Q: What does RPBE give for fcc Ir Σ11 (113)[1-10] symmetric tilt grain boundary containing Ta solute (Γ = 1/0.86 atoms/nm²) (remark: the same calculation in r2SCAN missed its lab check)?
A: The minimum segregation energy over all sites, relative to a substitutional site in bulk Ir (negative if bound) is -0.08 eV.

Task: estimate the ωB97M-V//ωB97X-D3(BJ) result for the gas-phase reaction TaO2I⁻ → TaO2⁻ + I (remark: not checked against measurements).
Answer: dissociation energy D_0 3.68 eV

Q: What does DFT-HSE06 give for an As-for-O substitution (As_O) in baddeleyite-type hafnium oxide (at the O site with 3 Hf neighbors (average distance 2.08 Å), spin moment 0 μB in the +1 charge state and 1 μB in the 0 charge state) (remark: it has rearranged away from the named sites; one charge is never the lowest (negative U); from an extrapolated curve; such barriers missed their lab check, and real ones can be far lower)?
A: The classical electron capture barrier at charge +1 from the configuration coordinate diagram is 0.03 eV.

Q: What does LAK on r2SCAN geometries give for a Zn atom (bonded to 4 O; to 5 O without the defect; 3.19 Å from the defect) at interstitial H (charge -1; as H on metal; nearest metals Ga at 1.6 Å, Zn at 2.0 Å, Zn at 2.1 Å, Zn at 3.2 Å and Zn at 3.3 Å) in In-Ga-Zn oxide (amorphous, 1:3:6 metal atomic ratio) (remark: such values missed their lab check; a learned potential made the glass; usually not the lowest form at this charge)?
A: The ⁶⁷Zn C_Q is -18.8 MHz.

Task: estimate the PBEsol + Boltzmann transport with a constant mean free path result for Rh4Pb5 (Fmmm) (r2SCAN structure, axes a < b < c) (remark: the same calculation in r2SCAN missed its lab check).
Answer: Hall carrier density at 295 K from the absolute value of the average Hall coefficient 1.70 ×10²² cm⁻³ and Hall mobility at 295 K normalized to a 1 nm mean free path 1.38 cm²/(V s)

Q: What does DFT-r2SCAN give for Cu diffusion via vacancies in nickel monosilicide (Pnma, orthorhombic) (replacing silicon, paired with a silicon vacancy, b the shortest and c the longest axis)?
A: The Bader charge of Cu in the lowest-energy configuration is 0.07 e, the magnetic moment of Cu in the lowest-energy state is 0.0 μB, the relaxation volume in the lowest-energy state is -6.6 Å³, the shortest Cu-Ni distance in the lowest-energy state is 2.42 Å and the shortest Cu-Si distance in the lowest-energy state is 2.51 Å.

Task: estimate the CCSD(T)//ωB97X-D3(BJ) result for the gas-phase dissociation BF(NH2)2 → BF(NH2) + NH2 (remark: not checked against measurements).
Answer: dissociation energy at 0 K 5.54 eV

Q: What does PBEsol ΔSCF on r2SCAN+rVV10 geometries give for an O atom (bonded to C, and to Ti of the surface) of intact adsorbed CoCp(CO)2 on bare TiSi2 (001) substrate (C54 phase) (coverage = 0.64/nm2) (remark: its lab check passed, but had no case like this; the thin slab distorts; the surface is metastable, as it has a lower form; at best metastable, as a reacted form is lower; a bond of the surface opens)?
A: The BE(O 1s) relative to the Fermi edge with single-line experimental calibration is 531.68 eV.

Task: estimate the r2SCAN+rVV10 result for the etch step (*Ge)(*GeH)2GeH + H2O(g) → (*GeH)2GeH(OH) + *GeH (H2O breaking the Ge-Ge back bond) on H-covered Ge(110) with one adatom bound to each topmost Ge (1.36 nm² supercell).
Answer: equilibrium length of the product's new Ge-O bond 1.80 Å and equilibrium length of the product's new Ge-H bond 1.53 Å

Task: estimate the RPBE//rev-vdW-DF2 result for the reaction Hf(N(CH3)2)2* + H* → Hf(N(CH3)2)* + HN(CH3)2* on Si-terminated HfSi(210) (axes b < c < a) (remark: this method puts whole depositions too far uphill).
Answer: energy change of the surface reaction, each species adsorbed on its own 0.47 eV

Task: estimate the ωB97M-V//r2SCAN+rVV10 result for the reaction [C2H3O2]* + MoCp2H2 → H* + [C2H3O2]MoH(C5H5)2* (MoCp2H2 = bis(cyclopentadienyl)dihydridomolybdenum) at a full inhibitor layer of acetic acid (bound by AcOH + OH* → C2H3O2* + H2O; 5.4 per nm²) on amorphous Al2O3 with 7.2 OH per nm² (1.11 nm² cell) (remark: not checked against measurements; one patch of a glass that a learned potential made; other bonds change too; the reference layer relaxed to a lower form; the slab has a lower form).
Answer: reaction energy before product desorption, relative to the separated reactants 1.16 eV

Task: estimate the HSE06 ΔSCF on r2SCAN+rVV10 geometries result for a Hf atom (in Cl2Hf; bonded to 2 Cl, and to 3 Si of the surface) of reacted HfCl4 (split into Cl2Hf (on Si) and 2 × Cl (on Si)) on bare Si(100), with buckled dimers (p(2×2)) (coverage 0.85 per nm²) (remark: its lab check passed, but had no case like this; its calibration, in a metal, may not carry over; other products may be lower; less sure, as electrons probably drifted into a level that the hole pulls down; less sure for a transition metal in a compound).
Answer: Hf 4f7/2 XPS binding energy referred to the vacuum level of the surface before adsorption and calibrated to a single measured peak 20.99 eV

Q: What does DFT-HSE06 give for the •Ga≡As3 defect near the HfO2/GaAs(110) interface (0.9-Å depth in GaAs relative to interface 2, where the lower (110) face of GaAs meets HfO2) (remark: one site in one model; this method missed its lab check)?
A: The a_iso (69Ga, atom with the most spin, q = 0) is 2365.8 MHz.

Q: What does DFT-r2SCAN give for an O atom (neighbours Ga at 1.80 Å (which has 3 O), Ga at 1.87 Å (4 O), In at 2.37 Å (5 O); 2.24 Å from the defect) at an O vacancy (charge +1; the missing O was bonded to 2 In, 1 Ga and 1 Zn; nearest metals Ga at 1.6 Å, Zn at 2.0 Å, In at 2.1 Å, In at 2.5 Å and Zn at 3.3 Å) in a-InGaZnO4 cooled at a rate of 3 × 10¹² K/s (remark: a learned potential made the glass; this form is never the stable one in HSE06)?
A: The atomic s spin population ρ_s in the PAW sphere is 0.004 electrons and the p contribution to the atom's net spin in its projector augmented-wave (PAW) sphere is 0.060 electrons.

Task: estimate the r2SCAN on r2SCAN+rVV10 geometries result for a surface O atom (bonded to 3 Si; 3.7 Å below the adsorbate-free surface's top heavy atom) beside reacted SiPh(OMe)3 (split into C8H11O2Si (on O) and CH3O (on Si)) on dried amorphous SiO2 substrate with exposed, strained silicon sites and 1.4 × 10¹⁴ free OH groups per cm² (coverage = 0.69/nm2) (remark: one small patch, and a learned potential made the glass; the surface is metastable, as it has a lower form; other products may be lower).
Answer: net Bader charge of the oxygen atom in the ground state -1.66 e and q_Bader(O) with the core hole (hole charge included) -0.98 e

Task: estimate the HSE06-D3(BJ)//r2SCAN+rVV10 result for the reaction MoO2Br2 → MoO2Br* + Br* (with one of the surface's OH pulled off it and onto the Mo) on Cu2O(100) with 5.6 bridging OH per nm² (a model of copper's native oxide) (1.43 nm² cell) (remark: r2SCAN+rVV10 missed its lab check on barriers).
Answer: TS energy relative to separated reactants -0.91 eV

Q: What does PBE0-D3(BJ)/SMD//B3LYP-D4 give for the aqueous oxidation of the Si-Si bond of Si(SiH3)F2-SiH3 (a cluster model of silicon) by H2O2 with H3O⁺ (3 further explicit waters, etchant at 1 mol/L, its parts already together, multistep oxidation) (remark: this method missed its lab check; in ωB97M-V/SMD it lies below a neighboring minimum, so is no barrier from that side)?
A: The Gibbs free energy of the first transition state (Si-O bond formation and H transfer) relative to the separated reactants at 25 °C is 45.0 kJ mol⁻¹.

Q: What does rev-vdW-DF2//r2SCAN+rVV10 give for the reaction H2(g) → H* + H* (dissociative adsorption; H goes to the In adatom and H to the In rest atom) at an adatom and the nearest rest atom (bare In and bare In) on InN(0001)-(2×2)-In_ad, clean surface (surface cell area 1.30 nm²) (remark: not checked against measurements; its electronic state is in doubt)?
A: The binding energy before reaction (negative if bound) is -0.07 eV.

Task: estimate the PBEsol on r2SCAN+rVV10 geometries result for a vacuum-separated HfO2 (101) slab containing 6 cation planes and constructed from the tetragonal structure (space group P42/nmc) (indexed on a 3.6 × 3.6 × 5.2 Å cell, 1×2 cell, bare, doped with 1 Si for Hf per 89 Å² cell, dopants in the middle layers) (remark: not checked against measurements).
Answer: Si incorporation energy with uptake of α-cristobalite SiO2 and release of monoclinic HfO2 0.729 eV per Si and absolute change on doping in the vacuum-level difference between the two faces 0.00 eV

Q: What does DFT-r2SCAN give for interstitial H at the coincidence interface of Si-terminated CoSi2(111) with bcc Ta(110) (one solute atom per 1.22 nm², matched at 5:8 surface cells, rotated by 24.7°, Ta strained by 0.5% and -1.5%) (remark: this method missed its lab check; an idealized interface, with no sites tried inside the Ta; the conductor would break within itself first)?
A: The ΔW_sep per solute atom (Rice-Wang), solute on the CoSi2 fracture surface, negative for embrittlement is -0.17 eV and the segregation-induced change in W_sep per unit area (solute staying on the CoSi2 fracture surface) is -0.02 J m-2.

Q: What does r2SCAN+rVV10 give for an N atom (bonded to 2 C and Si) of intact adsorbed SiMe3(NMe2) on Ru(0001), with a quarter layer of O in hcp hollows (2×2) (coverage 0.99 per nm²)?
A: The minimum bond distance r_min(N–C) is 1.46 Å, the maximum bond distance r_max(N–C) is 1.47 Å, the interatomic distance between bonded N and Si atoms is 1.79 Å and the vertical position with respect to the top non-H surface atom prior to adsorption is 1.7 Å.

Q: What does PBEsol on rescaled r2SCAN geometries give for a single C atom inserted into amorphous Ta36Si14N50 (in one cell, at the most stable site, with nearby atoms Si 1.94, Si 1.95, Ta 2.12, Ta 2.15, Ta 2.47 Å away, without zero-point energy) (remark: not checked against measurements; a learned potential made the glass)?
A: The solution energy at the most stable site (per atom, from diamond) is -0.15 eV.

Task: estimate the r2SCAN+rVV10 result for polar Pca2₁ Hf0.5Zr0.5O2 containing Ca on 3.12% of cation sites together with compensating O-site vacancies on 1.56% of O sites (Zr16Hf15CaO63 SQS (one configuration), (111) film strained biaxially by -3%, collective polarization reversal with role reversal of polar and spacer layers) (remark: not checked against measurements).
Answer: ferroelectric switching barrier 35.0 meV per formula unit, reaction energy of polarization switching, E_final − E_initial, without dopant rearrangement 31.6 meV per formula unit, ½ΔP on switching, c-axis component 51.3 μC/cm2 and spontaneous polarization along the film normal 31.0 μC/cm2

Q: What does r2SCAN on HSE06 geometries give for a Si-for-In substitution complexed with an O interstitial (Si_In–O_i) in bixbyite indium oxide (Ia-3, cubic) (charge 0, spin 1/2, on the In site with 6 O at a mean 2.19 Å, about C1 symmetry, nucleus: In with 7 O at 2.09 to 2.47 Å, 2.09 Å from the atom with the most spin) (remark: this charge is never the stable one; the isotropic part lacks core polarization)?
A: The isotropic hyperfine coupling constant a_iso for ¹¹⁵In is -77.9 MHz and the anisotropic ¹¹⁵In hyperfine interaction constant b (A∥ = a + 2b) is -1.71 MHz.